Calculated properties

1. In4Al3P6As (space group No. 8): r2SCAN meta-GGA average distance from the As site to its 4 nearest neighbors 2.540 angstrom
2. Ga3AlN2As2 (space group No. 8): r2SCAN meta-GGA average distance from the As site to its 4 nearest neighbors 2.368 angstrom